{"compound": "Sc₂SiTe", "space_group": "R3̄m", "method": "HSE06", "calculated band gap [eV]": 0.00}
{"compound": "(112̄0)-oriented Ca₃SeC₃ surface", "space_group": "P6̄m2", "system": "10.1 Å slab", "method": "HSE06", "calculated band gap [eV]": 1.21}
{"compound": "Rh2O3", "space_group": "Pbcn", "system": "(010) surface, 10.3 Å film", "method": "HSE12", "calculated band gap [eV]": 1.21, "experiment": "bulk Rh2O3 (I, R-3c): band gap = 1.4 eV"}
{"compound": "zinc-blende InP", "space_group": "F-43m", "system": "(110) surface, 18.7 Å film", "method": "GW (G0W0 from PBEsol)", "calculated band gap [eV]": 1.51, "experiment": "bulk InP (F-43m): band gap = 1.3 eV (300 K)"}